Be3Ga2Si6O18 [P6/mcc], face: (1 0 2) by DFT-r2SCAN → minimum surface energy among terminations of the (102) plane 1.14 J/m^2